HSE06 gives rhombohedral Cu₂AgNi(112̄0) surface (space group R3̄m) (6.6 Å film) a theoretical Eg of 0.00 eV.
r2SCAN predicts that neutral Pt_{Sb} in cubic Pt₇Sb (space group Fm3̄m) (32-atom cell) has a DOS near EF (about ±0.4 eV) of 1.151 states/eV per atom.
r2SCAN gives Hg_{Tl} in cubic TaTl₃S₄ (space group I4̄3m) (1 in 12) a substitution energy of 1.71 eV.
LDA gives orthorhombic RuNb₃(001) surface (space group Cmcm) (4.5 Å film) (remark: doubtful: it includes the strain energy of another functional's geometry) a surface energy γ of 2.78 J m⁻².